First-principles data

DFT-PBE predicts that Ni5Co4S8 (F-43m) has a ΔE_f of -0.41 eV atom⁻¹.
r2SCAN+U predicts that NdNiO3 (Pnma) has a D_calc of 7.47 g/cm^3, a formation energy with respect to competing phases of -40 meV per atom and a total density of states (TDOS) at E_F of 0.02 per eV per atom.
DFT-r2SCAN gives Y2InGa2 (P4/mbm) a ΔE_f of -0.75 eV atom⁻¹.
DFT-r2SCAN predicts that FeBeB (Pnma) has a ΔE_f of -0.25 eV atom⁻¹.
DFT-PBE gives Ca8Ge (Fm-3m) a D_calc of 1.78 g/cm^3, a formation energy with respect to competing phases of 89 meV per atom, an energy of cohesion of 2.23 eV atom⁻¹ and a total density of states (TDOS) at E_F of 1.37 per eV per atom.
r2SCAN+rVV10 fit to orders gives Sr2Mn2SbAs3 (Imm2) (transition: Néel) a Curie-Weiss temperature from energy mapping of -2301 K, a magnon bandwidth from energy mapping of 162 meV and a magnon speed from a fit to the energies of magnetic configurations of 49.9 km/s.
r2SCAN+U gives FeP2O4F4 (C2) a V/N of 15.0 Å³/atom.
r2SCAN+rVV10 predicts that LiMnGeF7 (C2) has a D_calc of 3.95 g/cm^3, a formation energy with respect to competing phases of 31 meV per atom and an energy of cohesion of 4.42 eV atom⁻¹.